{"formula": "rhombohedral SbI3", "case": "isolated sheet, 1-layer slab", "xc": "DFT (LDA)", "electron affinity (EA) [eV]": 4.16}
{"formula": "rhombohedral GeBi2Te4", "sg": "R-3m", "case": "isolated sheet, N = 2 layers", "xc": "DFT (LDA)", "electron affinity (EA) [eV]": 4.36}
{"formula": "orthorhombic PbSe", "sg": "Cmcm", "case": "isolated sheet, 1-layer slab", "measured": "PbSe (Fm-3m): electron affinity 4.2 eV", "xc": "DFT (LDA)", "electron affinity (EA) [eV]": 3.40}
{"formula": "cubic C(111)", "sg": "Fd-3m", "case": "6.2 Å layer with hydrogen surface passivation", "xc": "HSE06@PBE", "electron affinity (EA) [eV]": 0.77}
{"formula": "monoclinic ZrSn2S6", "sg": "C2/m", "case": "isolated sheet, 1-layer slab", "xc": "r2SCAN+D3(BJ)", "electron affinity (EA) [eV]": 5.61}
{"formula": "monoclinic GaAlS3(001)", "sg": "C2/m", "case": "slab thickness = 6.9 Å", "xc": "DFT (LDA)", "electron affinity (EA) [eV]": 4.99}
{"formula": "wurtzite MgSe(11-20)", "case": "slab thickness = 8.4 Å", "xc": "HSE06@PBE", "electron affinity (EA) [eV]": 3.11}
{"formula": "MgZnO2", "sg": "C2/m", "case": "(010) surface, 7.5 Å film", "xc": "DFT-PBEsol", "electron affinity (EA) [eV]": 3.95}